DFT results

PBEsol run on tetragonal K2HI in P4/mmm, tetragonal, P = 1 GPa finished: lattice constant a = 3.837 Å, cell parameter along the c axis = 7.615 Å, ρ_calc = 3.053 g/cc, nearest-neighbor distance averaged over all atoms = 3.249 Å